We ran RS-DDH on Ag2SSe2Si [Cmc21] and found that its theoretical smallest valence-to-conduction band gap at the same k-point is 2.148 eV.
When BrCs2N3 [P4/mbm] is calculated with SevenNet-0 (machine-learned potential) (remark: without LO-TO splitting), the maximum zone-center phonon frequency (no LO-TO splitting) is 2088 1/cm.
We ran PBEsol on Ge4Pb2SeTe5 [C2/m] and found that its average Pb-site bond length (6 nearest neighbors) is 3.111 angstrom.
When NiRhTi4 [P4/mmm] is calculated with WC (remark: doubtful: the average over energy may be far from the value at the Fermi level itself, and can even change the other way), the density of states N(E) averaged over approximately E_F ± 0.2 eV is 0.707 states/eV per atom.
We ran HSE06 on LaAuO2 [Pnnm] (+1.5% biaxial strain in the (010) plane) and found that its CBM effective mass is 0.39 m₀.
When NaAuSe [Cmcm] is calculated with BEEF-vdW, the K_0 is 19 GPa.
We ran r2SCAN+D3(BJ) on AlGa7Se5Te3 [P3m1] (+1.5% (0001) biaxial strain, out-of-plane dimension fixed) and found that its average distance from each atom to its closest neighbor is 2.500 angstrom, its minimum first-shell coordination distance d_min of Te is 2.624 angstrom and its d_max from Te to its first coordination shell is 2.628 angstrom.
We ran PET-OMAD-S (machine-learned potential) on Ge3Se8Sr2 [C2/m] (P = 1 GPa) and found that its average volume per atom is 26 Å3/atom.
When La3Fe2O3P2 [I4/mmm] (+4.5% shear strain between [100] and [001]) is calculated with r2SCAN, the density of states N(E) averaged over approximately E_F ± 0.2 eV is 0.356 states/eV per atom, the strain energy is 6.065 meV/atom and the τ_shear is 2.883 GPa.
When Mo3Ni2W3 [P4mm] ([001], [110] shear strain component = +1.5%) is calculated with r2SCAN+rVV10, the density of states N(E) averaged over approximately E_F ± 0.2 eV is 0.758 states/eV per atom, the strain energy is 1.515 meV/atom and the τ_shear is 2.272 GPa.
When K2Sb2TeSe3 [P1] is calculated with PBEsol, the harmonic mean of the directional hole effective masses is 1.132 m₀.
When InLi8 [I4/mmm] (at the lattice parameters of Li8Ag) is calculated with r2SCAN (remark: doubtful: the k-mesh, or the interpolation on it, may be too coarse), the density of states N(E) averaged over approximately E_F ± 0.2 eV is 0.363 states/eV per atom.